First-principles data

With r2SCAN+U, we obtain for TlSr₂MnO₅ (P4/mmm, No. 123) a 6s-projected electron count per Tl site in the occupied bands of 1.0, an occupied Tl 6s band center relative to the valence band maximum of -5.45 eV, a 6p-projected electron count per Tl site in the occupied bands of 0.8, an occupied Tl 6p band center relative to the valence band maximum of -2.67 eV, a 3d-projected electron count per Mn site in the occupied bands of 4.9 and an occupied Mn 3d band center relative to the valence band maximum of -3.64 eV.

With r2SCAN+rVV10, we obtain for InGeS3 (C2/m) a 5s-projected electron count per In site in the occupied bands of 1.1, an occupied In 5s band center relative to the valence band maximum of -5.29 eV, a 5p-projected electron count per In site in the occupied bands of 1.6, a 4s-projected electron count per Ge site in the occupied bands of 1.2, an occupied Ge 4s band center relative to the valence band maximum of -10.56 eV and a 4p-projected electron count per Ge site in the occupied bands of 2.2.

Calculations on BaLaPd₂In₄ (Amm2, No. 38) with r²SCAN yield a 5p-projected electron count per Ba site in the occupied bands of 5.9, a Ba 5p-band center vs. EF (occupied states) of -13.81 eV, a 5d-projected electron count per La site in the occupied bands of 2.0, a La 5d-band center vs. EF (occupied states) of -2.39 eV, a 4f-projected electron count per La site in the occupied bands of 0.2 and a La 4f-band center vs. EF (occupied states) of -1.63 eV.

With r2SCAN+U, we obtain for Li2Cu2TeO6 (C2/m) a 2p-projected electron count per O site in the occupied bands of 5.1 and an occupied O 2p band center relative to the valence band maximum of -2.89 eV.

Calculations on KCrP₂Se₂S₅ (C2, No. 5) with r2SCAN+rVV10 yield a 3p-projected electron count per K site in the occupied bands of 6.0, an occupied K 3p band center relative to the valence band maximum of -13.32 eV, a 3d-projected electron count per Cr site in the occupied bands of 4.7, an occupied Cr 3d band center relative to the valence band maximum of -1.82 eV, a 3p-projected electron count per P site in the occupied bands of 2.9 and a 4p-projected electron count per Se site in the occupied bands of 4.5.

Calculations on RbK2Au3Sb2 (R-3m) with r2SCAN+rVV10 yield a 5s-projected electron count per Sb site in the occupied bands of 1.7, an occupied Sb 5s band center relative to the valence band maximum of -8.62 eV, a 5p-projected electron count per Sb site in the occupied bands of 4.2 and an occupied Sb 5p band center relative to the valence band maximum of -1.73 eV.

Calculations on HfZrCo2H6 (Amm2) with r²SCAN yield a 5d-projected electron count per Hf site in the occupied bands of 3.1, a Hf 5d-band center vs. EF (occupied states) of -4.30 eV, a 4d-projected electron count per Zr site in the occupied bands of 3.1, a Zr 4d-band center vs. EF (occupied states) of -4.00 eV, a 3d-projected electron count per Co site in the occupied bands of 7.9 and a Co 3d-band center vs. EF (occupied states) of -2.57 eV.

With r2SCAN+rVV10, we obtain for Ba₆RhN₂I₃ (C2/m, No. 12) a 5p-projected electron count per Ba site in the occupied bands of 6.0, an occupied Ba 5p band center relative to the valence band maximum of -12.63 eV, a 4d-projected electron count per Rh site in the occupied bands of 9.1, an occupied Rh 4d band center relative to the valence band maximum of -0.72 eV, a 2p-projected electron count per N site in the occupied bands of 4.7 and an occupied N 2p band center relative to the valence band maximum of -0.42 eV.

With r²SCAN, we obtain for TiMoGe (Pmmn) a 4p-projected electron count per Ge site in the occupied bands of 3.0 and a Ge 4p-band center vs. EF (occupied states) of -3.55 eV.

Calculations on LiCoAsO4 (Pnma) with r2SCAN+U yield a 3d-projected electron count per Co site in the occupied bands of 7.2, an occupied Co 3d band center relative to the valence band maximum of -2.56 eV, a 4s-projected electron count per As site in the occupied bands of 0.5, an occupied As 4s band center relative to the valence band maximum of -9.34 eV, a 4p-projected electron count per As site in the occupied bands of 1.2 and an occupied As 4p band center relative to the valence band maximum of -5.77 eV.

Calculations on Cr₄MnGa (C2/m, No. 12) with r²SCAN yield a 3d-projected electron count per Cr site in the occupied bands of 5.1, a Cr 3d-band center vs. EF (occupied states) of -2.51 eV, a 3d-projected electron count per Mn site in the occupied bands of 5.6, a Mn 3d-band center vs. EF (occupied states) of -3.34 eV, a 4s-projected electron count per Ga site in the occupied bands of 1.2 and a Ga 4s-band center vs. EF (occupied states) of -7.72 eV.

Calculations on Ca2RhIrSb2 (Ibam) with r²SCAN yield a 5p-projected electron count per Sb site in the occupied bands of 4.0 and a Sb 5p-band center vs. EF (occupied states) of -3.71 eV.

Calculations on RhPtSb₂ (P3̄m1, No. 164) with r²SCAN yield a 4d-projected electron count per Rh site in the occupied bands of 8.5, a Rh 4d-band center vs. EF (occupied states) of -2.84 eV, a 5d-projected electron count per Pt site in the occupied bands of 9.0, a Pt 5d-band center vs. EF (occupied states) of -4.01 eV, a 5s-projected electron count per Sb site in the occupied bands of 1.7 and a Sb 5s-band center vs. EF (occupied states) of -10.12 eV.

Calculations on Sr₂AlSn₃ (Cm, No. 8) with r²SCAN yield a 3p-projected electron count per Al site in the occupied bands of 2.3, an Al 3p-band center vs. EF (occupied states) of -3.18 eV, a 5s-projected electron count per Sn site in the occupied bands of 1.6, a Sn 5s-band center vs. EF (occupied states) of -7.43 eV, a 5p-projected electron count per Sn site in the occupied bands of 3.1 and a Sn 5p-band center vs. EF (occupied states) of -2.68 eV.

With r2SCAN+U, we obtain for orthorhombic beta-NaVO(PO₄) a 3d-projected electron count per V site in the occupied bands of 3.0, an occupied V 3d band center relative to the valence band maximum of -3.41 eV, a 3p-projected electron count per P site in the occupied bands of 1.0, an occupied P 3p band center relative to the valence band maximum of -6.11 eV, a 2p-projected electron count per O site in the occupied bands of 5.0 and an occupied O 2p band center relative to the valence band maximum of -3.78 eV.

Calculations on Ca₂Pt₇ (R3̄m, No. 166) with r²SCAN yield a 5d-projected electron count per Pt site in the occupied bands of 9.1 and a Pt 5d-band center vs. EF (occupied states) of -3.29 eV.